Calculated properties

the gas-phase protolysis WBr5 + (CH3)3CNH2 → W((CH3)3CNH)Br4 + HBr by ωB97X-D3(BJ) -> W-Br distance (reacting bond in the first reactant) 2.39 Å, W-Br Mayer bond order (reacting bond in the first reactant) 1.20, Hirshfeld charge on the W in the first reactant 0.39 e, H-N distance (reacting bond in the second reactant) 1.02 Å, H-N Mayer bond order (reacting bond in the second reactant) 0.99